bond scission of adsorbed CH2 that gives CH* and H* on cobalt (0001) by rev-vdW-DF2 (remark: not checked against measurements) → reaction energy for separately adsorbed reactants and products -0.38 eV
reaction Ru(cyclo[C(CHCH3)CHCHCHCH])* → Ru* + cyclo[C(CHCH3)CHCHCHCH]* on Al-terminated RuAl(100) precovered with 7.4 Al per nm², 1.07 nm² cell by RPBE//rev-vdW-DF2 (remark: this method puts whole depositions too far uphill; an adsorbed state may be short-lived) → reaction energy for separately adsorbed reactants and products 1.31 eV
bare Ru(0001) slab, reaction HfCp(NMe2)3 → C11H22HfN3* + H* (by C-H scission; HfCp(NMe2)3 = (cyclopentadienyl)tris(dimethylamido)hafnium) at a full inhibitor layer of pivalic acid (bound by tBuCOOH → C5H9O2* + ½ H2; 3.8 per nm²), 1.57 nm² cell by r²SCAN+rVV10 (remark: not checked against measurements; a product has no bond to the surface, and might desorb) → reaction energy from the separated reactants to the adsorbed products 0.15 eV
bare Mo(110) slab, reaction MoO2Cl2 → MoO2Cl* + Cl* at a full inhibitor layer of (diethylamino)trimethylsilane (bound by SiMe3(NEt2) → C4H10N* + SiC3H9*; 1.3 per nm²), 1.54 nm² cell by rev-vdW-DF2//r²SCAN+rVV10 (remark: not checked against measurements; the inhibitors move aside, over an unknown barrier) → reaction energy from the separated reactants to the adsorbed products -3.91 eV